Simulation summary

DFT-PBEsol predicts that Cu2Ag2Pt3 (space group No. 2) has a unit-cell edge length a of 2.753 Å, a unit-cell parameter b of 4.716 Å, a c of 8.187 Å, a ρ of 15.20 g/cm3, an average distance from each atom to its closest neighbor of 2.655 Å and an average bond length from Pt to its 12 closest atoms of 2.730 Å. DFT-PBEsol gives Ga6InAsSb6 (space group No. 1) a unit-cell edge length a of 4.321 Å, a unit-cell parameter b of 4.322 Å and a c of 24.82 Å. DFT-r2SCAN predicts that lead incorporated on the vanadium sublattice in A15 CoV3 (1 in 24) has a unit-cell edge length a of 4.652 Å, a mean dopant–neighbour distance over the 14 closest atoms of 2.779 Å and a relative change in mean atomic volume of 2.374 %. rVV10 predicts that palladium incorporated on the silicon sublattice (site 2 of 2) in silicon(IV) selenide (space group No. 14) (1 in 8) has a unit-cell edge length a of 6.316 Å, a unit-cell parameter b of 16.75 Å, a c of 6.334 Å, a mean dopant–neighbour distance over the 4 closest atoms of 2.524 Å and a relative change in mean atomic volume of -1.124 %. DFT-r2SCAN gives LaScPd2 (space group P4/mmm) a unit-cell edge length a of 3.423 Å and a c of 7.169 Å. DFT-r2SCAN gives lead incorporated on the sodium sublattice in NaRbS (space group No. 129) (1 in 8) a unit-cell edge length a of 4.679 Å, a c of 7.850 Å, a mean dopant–neighbour distance over the 4 closest atoms of 3.007 Å and a relative change in mean atomic volume of 3.399 %. DFT-r2SCAN predicts that tantalum incorporated on the calcium sublattice in Ga4CaO7 (space group No. 15) (1 in 4) has a unit-cell edge length a of 12.94 Å, a unit-cell parameter b of 9.115 Å, a c of 5.605 Å, a mean dopant–neighbour distance over the 5 closest atoms of 2.149 Å and a relative change in mean atomic volume of -1.068 %. DFT-r2SCAN predicts that La2Pd4AgSi3 (space group P-4m2) has a unit-cell edge length a of 4.340 Å and a c of 10.10 Å.